Simulation summary

Calculations on NaLiNiPO4F (space group P21/c, #14) with r2SCAN+U yield an ω_max of 1165 cm^-1, a highest LO phonon frequency at Γ of 1162 cm^-1, a ⟨ωph⟩ of 420 cm^-1, a θD (from mean phonon frequency) of 806 K, a maximum phonon gap width Δω_max of 322 cm^-1 and a zero-point vibrational energy of 78.1 meV atom⁻¹. Calculations on AlNdGe2O7 (space group P21/c, #14) with DFT-r2SCAN yield an ω_max of 935 cm^-1, a highest LO phonon frequency at Γ of 935 cm^-1, a ⟨ωph⟩ of 415 cm^-1, a θD (from mean phonon frequency) of 796 K, a maximum phonon gap width Δω_max of 51 cm^-1 and a zero-point vibrational energy of 77.1 meV atom⁻¹. With DFT-r2SCAN, we obtain for Sr2Mg17 (space group P63/mmc) an ω_max of 316 cm^-1, a ⟨ωph⟩ of 168 cm^-1, a θD (from mean phonon frequency) of 322 K, a maximum phonon gap width Δω_max of 0 cm^-1, a zero-point vibrational energy of 31.2 meV atom⁻¹ and an isochoric specific heat capacity (298 K) of 0.758 kJ/(kg K). With DFT-r2SCAN, we obtain for CsH3P2O6 (space group P-1, #2) an ω_max of 2920 cm^-1, a highest LO phonon frequency at Γ of 2918 cm^-1, a ⟨ωph⟩ of 705 cm^-1, a θD (from mean phonon frequency) of 1353 K, a maximum phonon gap width Δω_max of 525 cm^-1 and a zero-point vibrational energy of 131.2 meV atom⁻¹.